Computed values

NdBiSbO₄I (I4/mmm, no. 139) | SevenNet-0 (machine-learned potential) | modulus of rigidity (Hill average) 24.78 GPa | aggregate Young's modulus Y (VRH) 64.03 GPa | highest phonon frequency at q = 0 for the cell used in the calculation 517.6 cm⁻¹ | enthalpy of mixing ΔH_mix from the P4/mmm end members NdBi₂O₄I and NdSb₂O₄I -17.86 meV atom⁻¹ | Poisson's ratio νH in the Hill approximation 0.292 | longitudinal acoustic velocity (polycrystalline average) 3.405 km/s
hexagonal La₂O₃ (P3̄m1, no. 164) | PBEsol | modulus of rigidity (Hill average) 43.65 GPa | aggregate Young's modulus Y (VRH) 117.2 GPa | elastic stiffness constant C11 215.9 GPa | elastic stiffness constant C12 130.7 GPa | elastic stiffness constant C13 86.37 GPa | elastic stiffness constant C33 133.3 GPa
Cd₂Si₂P₃As (C2, no. 5) | PET-MAD-S 1.6 (machine-learned potential) | modulus of rigidity (Hill average) 37.96 GPa | aggregate Young's modulus Y (VRH) 97.21 GPa | Poisson's ratio νH in the Hill approximation 0.281 | longitudinal acoustic velocity (polycrystalline average) 5.406 km/s | S-wave velocity of the polycrystalline material 2.986 km/s | Debye temperature from elastic constants 354.1 K
YAgSSe (P2₁, no. 4) | PET-MAD-S 1.6 (machine-learned potential) | modulus of rigidity (Hill average) 29.79 GPa | aggregate Young's modulus Y (VRH) 77.05 GPa | Poisson's ratio νH in the Hill approximation 0.293 | longitudinal acoustic velocity (polycrystalline average) 4.302 km/s | S-wave velocity of the polycrystalline material 2.326 km/s | Debye temperature from elastic constants 270.9 K
Pd₄Ni₄Pt (I4/mmm, no. 139) | PET-OMat-S (machine-learned potential) | modulus of rigidity (Hill average) 62.99 GPa | aggregate Young's modulus Y (VRH) 169.4 GPa | elastic stiffness constant C11 278.1 GPa | elastic stiffness constant C12 116.6 GPa | elastic stiffness constant C13 158.3 GPa | elastic stiffness constant C33 216.6 GPa
CaRhIrSn₂ (P4/nmm, no. 129) | MACE-MPA-0 (machine-learned potential) | modulus of rigidity (Hill average) 16.31 GPa | aggregate Young's modulus Y (VRH) 46.05 GPa | elastic stiffness constant C11 102.8 GPa | elastic stiffness constant C12 62.32 GPa | elastic stiffness constant C13 91.97 GPa | elastic stiffness constant C33 141.6 GPa
PdPbF6 (R-3m) | PBEsol | modulus of rigidity (Hill average) 16.46 GPa | aggregate Young's modulus Y (VRH) 45.37 GPa | elastic stiffness constant C11 68.19 GPa | elastic stiffness constant C12 53.60 GPa | elastic stiffness constant C13 47.99 GPa
Sc₂Pt₄Zn₃ (C2/m, no. 12) | PET-OMat-S (machine-learned potential) | modulus of rigidity (Hill average) 47.90 GPa | aggregate Young's modulus Y (VRH) 129.2 GPa | Poisson's ratio νH in the Hill approximation 0.348 | longitudinal acoustic velocity (polycrystalline average) 4.083 km/s | S-wave velocity of the polycrystalline material 1.970 km/s | Debye temperature from elastic constants 261.9 K
ZrNiGe half-Heusler | PBE0 | modulus of rigidity (Hill average) 92.23 GPa | aggregate Young's modulus Y (VRH) 230.5 GPa | elastic stiffness constant C11 274.3 GPa | elastic stiffness constant C12 93.15 GPa | elastic stiffness constant C44 93.37 GPa | Poisson's ratio νH in the Hill approximation 0.250
Pd6Pt2ZnCd3 (I4mm) | PET-OMat-S (machine-learned potential) | modulus of rigidity (Hill average) 45.46 GPa | aggregate Young's modulus Y (VRH) 123.0 GPa | highest phonon frequency at q = 0 for the cell used in the calculation 190.7 cm⁻¹ | Poisson's ratio νH in the Hill approximation 0.353 | longitudinal acoustic velocity (polycrystalline average) 4.058 km/s | S-wave velocity of the polycrystalline material 1.933 km/s
InSe (Cm) | vdW-DF2 | modulus of rigidity (Hill average) 10.50 GPa | aggregate Young's modulus Y (VRH) 27.00 GPa | Poisson's ratio νH in the Hill approximation 0.286
Ir₄SnPb₃ (Imm2, no. 44) | MACE-MPA-0 (machine-learned potential) | modulus of rigidity (Hill average) 51.61 GPa | aggregate Young's modulus Y (VRH) 138.3 GPa | highest phonon frequency at q = 0 for the cell used in the calculation 164.4 cm⁻¹ | enthalpy of mixing ΔH_mix from the P63/mmc end members IrSn and IrPb 4.155 meV atom⁻¹ | Poisson's ratio νH in the Hill approximation 0.340 | longitudinal acoustic velocity (polycrystalline average) 3.801 km/s
Tl₄STe (P1̄, no. 2) | r2SCAN | modulus of rigidity (Hill average) 7.96 GPa | aggregate Young's modulus Y (VRH) 20.58 GPa | Poisson's ratio νH in the Hill approximation 0.293 | longitudinal acoustic velocity (polycrystalline average) 1.852 km/s | S-wave velocity of the polycrystalline material 1.002 km/s | Debye temperature from elastic constants 102.6 K
SrMg₃Hf₂Zr₂Sb₈ (C2/m, no. 12) | PET-OMat-S (machine-learned potential) | modulus of rigidity (Hill average) 23.10 GPa | aggregate Young's modulus Y (VRH) 60.87 GPa | highest phonon frequency at q = 0 for the cell used in the calculation 205.7 cm⁻¹ | enthalpy of mixing ΔH_mix from the P2/m end members Mg₂HfZrSb₄ and Sr₂HfZrSb₄ 23.47 meV atom⁻¹ | Poisson's ratio νH in the Hill approximation 0.317 | longitudinal acoustic velocity (polycrystalline average) 3.665 km/s
MgCdHgS₃ (Imm2, no. 44) | PET-OMat-S (machine-learned potential) | modulus of rigidity (Hill average) 17.43 GPa | aggregate Young's modulus Y (VRH) 47.10 GPa | Poisson's ratio νH in the Hill approximation 0.351 | longitudinal acoustic velocity (polycrystalline average) 4.007 km/s | S-wave velocity of the polycrystalline material 1.919 km/s | Debye temperature from elastic constants 218.7 K
Ca₂Sn₂SeS₃ (I4/mmm, no. 139) | PET-MAD-S 1.6+D3(BJ) (machine-learned potential) | modulus of rigidity (Hill average) 30.37 GPa | aggregate Young's modulus Y (VRH) 77.69 GPa | highest phonon frequency at q = 0 for the cell used in the calculation 237.6 cm⁻¹ | enthalpy of mixing ΔH_mix from the P4/mmm end members CaSnS₂ and CaSnSe₂ 4.669 meV atom⁻¹ | Poisson's ratio νH in the Hill approximation 0.279 | longitudinal acoustic velocity (polycrystalline average) 4.858 km/s
Au5Cu6Zn (Immm) | PET-OMAD-S (machine-learned potential) | modulus of rigidity (Hill average) 36.94 GPa | aggregate Young's modulus Y (VRH) 102.4 GPa | Poisson's ratio νH in the Hill approximation 0.386 | longitudinal acoustic velocity (polycrystalline average) 3.738 km/s | S-wave velocity of the polycrystalline material 1.612 km/s | Debye temperature from elastic constants 225.3 K
Ti₃ZnAl (Cmcm, no. 63) | PET-OMat-S (machine-learned potential) | modulus of rigidity (Hill average) 45.75 GPa | aggregate Young's modulus Y (VRH) 119.9 GPa | Poisson's ratio νH in the Hill approximation 0.311 | longitudinal acoustic velocity (polycrystalline average) 5.868 km/s | S-wave velocity of the polycrystalline material 3.075 km/s | Debye temperature from elastic constants 404.7 K
SrCaPt₂SiGe₅ (Amm2, no. 38) | MACE-MPA-0 (machine-learned potential) | modulus of rigidity (Hill average) 27.27 GPa | aggregate Young's modulus Y (VRH) 73.05 GPa | highest phonon frequency at q = 0 for the cell used in the calculation 298.5 cm⁻¹ | enthalpy of mixing ΔH_mix from the Amm2 end members Sr₂Pt₂SiGe₅ and Ca₂Pt₂SiGe₅ -0.088 meV atom⁻¹ | Poisson's ratio νH in the Hill approximation 0.339 | longitudinal acoustic velocity (polycrystalline average) 3.889 km/s
VRh₃Ga₂ (P4/mmm, no. 123) | SevenNet-l3i5 (machine-learned potential) | modulus of rigidity (Hill average) 43.39 GPa | aggregate Young's modulus Y (VRH) 121.3 GPa | elastic stiffness constant C11 261.2 GPa | elastic stiffness constant C12 160.9 GPa | elastic stiffness constant C13 170.3 GPa | elastic stiffness constant C33 254.7 GPa
ZnCdHgS3 (Cc) | PET-OMat-S (machine-learned potential) | modulus of rigidity (Hill average) 20.79 GPa | aggregate Young's modulus Y (VRH) 55.65 GPa | highest phonon frequency at q = 0 for the cell used in the calculation 295.2 cm⁻¹ | enthalpy of mixing ΔH_mix from the Cmc21 end members Cd₂HgS₃ and Zn₂HgS₃ 2.114 meV atom⁻¹ | Poisson's ratio νH in the Hill approximation 0.338 | longitudinal acoustic velocity (polycrystalline average) 3.961 km/s
TlAlSe₂ (I4/mcm, no. 140) | PBEsol+D3 | modulus of rigidity (Hill average) 19.62 GPa | aggregate Young's modulus Y (VRH) 50.03 GPa | elastic stiffness constant C11 56.45 GPa | elastic stiffness constant C12 22.41 GPa | elastic stiffness constant C13 20.87 GPa | elastic stiffness constant C33 102.6 GPa
ZnSnPSb (Cc, no. 9) | PBEsol | modulus of rigidity (Hill average) 31.35 GPa | aggregate Young's modulus Y (VRH) 79.70 GPa | Poisson's ratio νH in the Hill approximation 0.271 | longitudinal acoustic velocity (polycrystalline average) 4.328 km/s | S-wave velocity of the polycrystalline material 2.425 km/s
Ru₂Ni₃Al₅ (Cmmm, no. 65) | PET-OMat-S (machine-learned potential) | modulus of rigidity (Hill average) 77.82 GPa | aggregate Young's modulus Y (VRH) 202.8 GPa | Poisson's ratio νH in the Hill approximation 0.303 | longitudinal acoustic velocity (polycrystalline average) 6.400 km/s | S-wave velocity of the polycrystalline material 3.404 km/s | Debye temperature from elastic constants 485.5 K
Y₄Zr₂As₅P (Cm, no. 8) | MACE-MPA-0 (machine-learned potential) | modulus of rigidity (Hill average) 59.78 GPa | aggregate Young's modulus Y (VRH) 147.2 GPa | highest phonon frequency at q = 0 for the cell used in the calculation 280.0 cm⁻¹ | Poisson's ratio νH in the Hill approximation 0.231 | longitudinal acoustic velocity (polycrystalline average) 5.451 km/s | S-wave velocity of the polycrystalline material 3.224 km/s
YNbN₂O (Ima2, no. 46) | r2SCAN | modulus of rigidity (Hill average) 81.67 GPa | aggregate Young's modulus Y (VRH) 214.5 GPa | highest phonon frequency at q = 0 for the cell used in the calculation 904.6 cm⁻¹ | Poisson's ratio νH in the Hill approximation 0.313 | longitudinal acoustic velocity (polycrystalline average) 7.080 km/s | S-wave velocity of the polycrystalline material 3.693 km/s
Ti₂Se₃ (P2₁/m, no. 11) | PET-OMat-S (machine-learned potential) | modulus of rigidity (Hill average) 34.26 GPa | aggregate Young's modulus Y (VRH) 85.02 GPa | Poisson's ratio νH in the Hill approximation 0.241 | longitudinal acoustic velocity (polycrystalline average) 4.324 km/s | S-wave velocity of the polycrystalline material 2.526 km/s | Debye temperature from elastic constants 304.4 K
CsRbH2Cl4 (I422) | vdW-DF-cx | modulus of rigidity (Hill average) 5.03 GPa | aggregate Young's modulus Y (VRH) 13.53 GPa | elastic stiffness constant C11 22.23 GPa | elastic stiffness constant C12 13.68 GPa | elastic stiffness constant C13 9.81 GPa | elastic stiffness constant C33 20.42 GPa
Mg₄Y₃Cu₂ (C2/m, no. 12) | PET-OMAD-S (machine-learned potential) | modulus of rigidity (Hill average) 17.94 GPa | aggregate Young's modulus Y (VRH) 47.54 GPa | Poisson's ratio νH in the Hill approximation 0.325 | longitudinal acoustic velocity (polycrystalline average) 4.208 km/s | S-wave velocity of the polycrystalline material 2.143 km/s | Debye temperature from elastic constants 250.7 K
Zr₄TeSSe₆ (Pm, no. 6) | PET-OMAD-S+D3(BJ) (machine-learned potential) | modulus of rigidity (Hill average) 25.59 GPa | aggregate Young's modulus Y (VRH) 63.73 GPa | highest phonon frequency at q = 0 for the cell used in the calculation 314.7 cm⁻¹ | enthalpy of mixing ΔH_mix from the Pmn21 end members Zr₂SSe₃ and Zr₂TeSe₃ -0.239 meV atom⁻¹ | Poisson's ratio νH in the Hill approximation 0.245
Sr₈Si₃GeO₁₆ (P1, no. 1) | rigid-ion Morse (force field) | modulus of rigidity (Hill average) 34.89 GPa | aggregate Young's modulus Y (VRH) 90.14 GPa | highest phonon frequency at q = 0 for the cell used in the calculation 895.4 cm⁻¹ | enthalpy of mixing ΔH_mix from the P21/c end members Sr₂SiO₄ and Sr₂GeO₄ 2.291 meV atom⁻¹ | Poisson's ratio νH in the Hill approximation 0.292 | longitudinal acoustic velocity (polycrystalline average) 5.170 km/s
MnFe₅Pt₂Ni₈ (P1, no. 1) | MACE-MPA-0 (machine-learned potential) | modulus of rigidity (Hill average) 85.31 GPa | aggregate Young's modulus Y (VRH) 221.8 GPa | highest phonon frequency at q = 0 for the cell used in the calculation 252.2 cm⁻¹ | enthalpy of mixing ΔH_mix from the C2/m end members Fe₃PtNi₄ and Mn₃PtNi₄ -1.951 meV atom⁻¹ | Poisson's ratio νH in the Hill approximation 0.300 | longitudinal acoustic velocity (polycrystalline average) 5.392 km/s